Computed values

| Compound | System | Theory | Remark | log₁₀[k(200 °C)/s⁻¹] | log₁₀[k(300 °C)/s⁻¹] | log₁₀[k(400 °C)/s⁻¹] |
|---|---|---|---|---|---|---|
| inward diffusion of N at the Si-terminated C49-TiSi$_{2}$(021) surface | axes a < c < b, the most weakly bound atom of an adsorbed layer of 4.9 N atoms/nm² (4 per cell), with the others left on the surface, from its most stable site on the surface to that up to 2.37 Å deep | rev-vdW-DF2 + harmonic transition-state theory | not checked against measurements; the real surface would probably be partly covered by its own adatoms | -1.0 | 1.4 | 3.1 |